DFT results

## Ti3Cu4 (I4/mmm, no. 139), biaxially strained by -1.2% in the (001) plane
r2SCAN results
net magnetic moment μ: 0.07 μB per atom

## TeO3 (P6322, no. 182)
r2SCAN results
remark: doubtful: two programs disagree under PBEsol
calculated direct band gap: 1.099 eV

## NbCo4Ti5 (P4/mmm, no. 123)
r2SCAN results
unit cell dimension a: 2.983 Å
c lattice constant: 15.95 Å
ρ: 6.647 g/cm³
average nearest-neighbor distance ⟨dNN⟩: 2.615 Å

## Cr3Si-type V3Pt, external pressure of 4.5 GPa
r2SCAN results
unit cell dimension a: 4.759 Å
ρ: 10.72 g/cm³
average nearest-neighbor distance ⟨dNN⟩: 2.450 Å
shortest bond length from Pt to its first coordination sphere: 2.660 Å
maximum distance from Pt to its first-shell neighbors: 2.660 Å
ΔV/V: -1.820 %
expt.: V3Pt (A15, Pm-3n) at ambient pressure: a = 4.814 Å

## Mg2HgZnS4 (I-42m, no. 121), shear strain of +1.5% between the [100] and [001] directions
r²SCANh results
calculated band gap: 2.78 eV

## FeSi2 (Cmce, no. 64), biaxially strained by -3% in the (100) plane
GLLB-SC results
calculated band gap: 1.25 eV
expt.: FeSi2 (β, Cmce): band gap 0.83 eV (single crystal, indirect, p-type, extrapolated to 0 K, exciton binding energy of 12.6 meV assumed, optical absorption)

## Pb4GeSe4Te (R3m, no. 160)
LAK results
calculated band gap: 0.82 eV

## Y4AsSb3 (Cmmm, no. 65)
PBEsol results
E_f: -1.27 eV atom⁻¹

## Pb5Se3Te2 (R-3m, no. 166)
MS2 results
calculated direct band gap: 0.622 eV

## Cs2AuP (Cmcm, no. 63)
HSE06 results
E_f: -0.48 eV atom⁻¹

## Sc4BiTe3 (Pmmm, no. 47), cell parameters taken from Sc4BiSe3
r2SCAN results
DOS near EF (about ±0.2 eV): 0.526 states/eV per atom

## CsCl-type RhAl, biaxially strained by +2% in the (110) plane
PET-MAD-S 1.6 (machine-learned potential) results
energy relative to the unstrained structure: 11.05 meV/atom
⟨σ∥⟩ (tension positive): 6.403 GPa

## RuCoNi2Si8 (R-3m, no. 166)
HISS results
cell volume per atom: 12.9 Å^3/atom

## Y2NiGe3 (P6/mmm, no. 191)
MS0 results
remark: doubtful: it includes the strain energy of another functional's geometry
E_f: -0.81 eV atom⁻¹

## Tl2MnSiSe4 (I-42m, no. 121)
r2SCAN results
effective mass of electrons: 0.33 m_e

## SrCuMnGe2 (I-4m2, no. 119)
LDA results
DOS near EF (about ±0.2 eV): 0.593 states/eV per atom
spin polarisation in the vicinity of the Fermi level: -3.71 %
Voigt–Reuss–Hill shear modulus: 49.52 GPa
VRH Young's modulus: 123.9 GPa
C11: 155.9 GPa
C12: 30.59 GPa

## MgMoS4 (P2/c, no. 13)
AM05 results
DOS near EF (about ±0.4 eV): 0.257 states/eV per atom

## KHg2F5 (Immm, no. 71)
r2SCAN results
effective mass of electrons: 0.45 m_e

## ZrNbMo2Cr4C4 (I4mm, no. 107), external pressure of 2.5 GPa
HSE06 results
cell volume per atom: 11.2 Å^3/atom

## VGe2 (P6222, no. 180), biaxially strained by -1% in the (0001) plane
PBEsol results
cell volume per atom: 14.0 Å^3/atom

## ZnMg5Se4Te2 (P3m1)
PET-OMat-S (machine-learned potential) results
E_f: -1.01 eV atom⁻¹

## WC (P4/nmm, no. 129)
PBEsol results
DOS near EF (about ±0.2 eV): 0.449 states/eV per atom
average Fermi velocity: 7.409 10⁵ m/s

## Ni3InSnS2 (R-3m, no. 166), biaxially strained by +1.5% in the (0001) plane
r2SCAN results
cell volume per atom: 16.3 Å^3/atom

## Sr2GaTe4 (P21/m)
PET-OMAD-S (machine-learned potential) results
E_f: -1.05 eV atom⁻¹